DFT results

YScN₂ (P2/m), O_N (site 2 of 4), sublattice concentration 1/12 | N12 (remark: doubtful: it includes the strain energy of another functional's geometry) | substitution energy -3.55 eV
Ga7P4Sb3 (Cm), Si substituting for Sb (site 1 of 3), 1 in 9 | hybrid DFT (HSE06) (remark: doubtful: it includes the strain energy of another functional's geometry) | substitution energy 0.47 eV
CrB-type NiB, Br_B, sublattice concentration 1/12 | r2SCAN+rVV10 | substitution energy 6.65 eV
IrGe₄ (P3₁21), Y_Ir, sublattice concentration 1/6 | DFT-PBEsol | substitution energy 1.62 eV
In₃SbTe₆ (P2₁/m), Pb_Sb, sublattice concentration 1/4 | HSE06+D3(BJ) | substitution energy -0.46 eV
Sn₃Pt₂S₁₀ (C2/m), Cl_S (site 1 of 5), sublattice concentration 1/30 | vdW-DF-cx (remark: doubtful: it includes the strain energy of another functional's geometry) | substitution energy -0.23 eV
YPt₂Ge (Pnma), Si_Ge, sublattice concentration 1/8 | r2SCAN+SOC (remark: doubtful: it includes the strain energy of another functional's geometry) | substitution energy -0.61 eV
1T-PtSe2 (P-3m1), Sb substituting for Pt, 1 in 9 | rev-vdW-DF2 | substitution energy 0.82 eV
Ca₂YCu₄Ge₄ (C2/m), Sr_Ca, sublattice concentration 1/6 | SOGGA11 (remark: doubtful: it includes the strain energy of another functional's geometry) | substitution energy 0.56 eV
TaGe₂ (P3₂12), Li_Ge, sublattice concentration 1/18 | SevenNet-l3i5 (machine-learned potential) | substitution energy 0.13 eV
MgZr₂In (P4/mmm), Sn_In, sublattice concentration 1/8 | DFT-PBEsol | substitution energy -0.54 eV
zinc-blende InN, Cr_In, sublattice concentration 1/16 | DFT (LDA) (remark: doubtful: it includes the strain energy of another functional's geometry) | substitution energy -0.02 eV
TiVMo2N4 (P3m1), Mn substituting for V, 1 in 4 | MACE-MPA-0 (machine-learned potential) | substitution energy 1.45 eV
SrMgPd₂Ga (I4̄m2), Al_Ga, sublattice concentration 1/5 | r2SCAN+SOC | substitution energy -0.07 eV
CdSnZn₂Te₄ (I4̄), In_Cd, sublattice concentration 1/4 | SevenNet-0 (machine-learned potential) | substitution energy 0.39 eV
Mg5Zn3O8 (P2/m), Ag substituting for Mg (site 3 of 3), 1 in 10 | PET-OMat-S+D3(BJ) (machine-learned potential) | substitution energy 6.54 eV
cubic TiAl₃, Zr_Ti, sublattice concentration 1/8 | MACE-MPA-0 (machine-learned potential) | substitution energy -0.23 eV
beta′-MoO₃, Ir_Mo (site 1 of 2), sublattice concentration 1/8 | hybrid DFT (HSE06) (remark: doubtful) | substitution energy 6.92 eV
rock-salt InTe, Si_In, sublattice concentration 1/16 | SevenNet-0 (machine-learned potential) | substitution energy 1.09 eV
SrAgZn₂In (C2), Pd_Ag, sublattice concentration 1/5 | DFT (r2SCAN) | substitution energy -0.81 eV
RhCo5Al6 (P4/mmm), Zn substituting for Al (site 1 of 3), 1 in 24 | DFT (r2SCAN) | substitution energy 1.11 eV
Mg₂Si (Pnma), Ge_Si, sublattice concentration 1/16 | vdW-DF2 (remark: doubtful: it includes the strain energy of another functional's geometry) | substitution energy -0.35 eV
Ti4O5 (I4/m), Pb substituting for Ti, 1 in 16 | rMS-RPBEl (remark: doubtful: it includes the strain energy of another functional's geometry) | substitution energy 5.87 eV
WMoSeTe₃, S_Te (site 1 of 3) in a sheet, sublattice concentration 1/18 | DFT-PBEsol | substitution energy -1.18 eV